Calculated properties

Crystal & Symmetry & Case & Method & Remark & Result \\
\hline
α-cristobalite SiO2(101) with 4.9 single silanols per nm² & - & band of the antisymmetric deformation of CH3 bonded to Si (2 modes per cell) at the reacting site after the step O-H* + SiMe2(NMe2)2 → O-SiMe(NMe2)2* + CH4, 1.6 nm² cell & rev-vdW-DF2 & such values missed their lab check in r2SCAN+rVV10; the product may have lower forms & harmonic wavenumber (intensity-weighted mean) 1404 cm-1 \\
amorphous Si3N4 at surface coverages of 4.3 nm⁻² for NH2 and 4.3 nm⁻² for NH & - & band of the wag of NH2 bonded to Si (one mode per cell), in-plane cell area of 1.2 nm² & DFT-PBEsol & such values missed their lab check in r2SCAN+rVV10; one small patch, and a learned potential made the glass; less sure, as it couples to atoms that were held & harmonic wavenumber 667 cm-1 \\
c-Si & - & H_i-Zn_Si pair, charge -1, Cs symmetry, local vibrational mode: the 2nd highest of 2 & DFT-r2SCAN & less sure, as it changed much in a smaller cell & harmonic wavenumber 678 cm-1; harmonic wavenumber (³⁰Si in place of ²⁸Si at a Si 1.50 Å from the defect's H) 675 cm-1 \\
monoclinic HfO2 & P2_1/c, No. 14 & N_i-Si_Hf pair, charge +1, C1 symmetry, local vibrational mode: the 3rd highest of 4, mainly a stretch of O-Si & PBEsol at r²SCAN's lattice & its lab check passed, but had no case like this & harmonic wavenumber 856 cm-1 \\